- CsRbSr2Cl6 [Cmmm]: mBEEF formation energy -2.63 eV per atom
- HfTaTi2Se8 [Cm]: rVV10 formation energy -1.03 eV per atom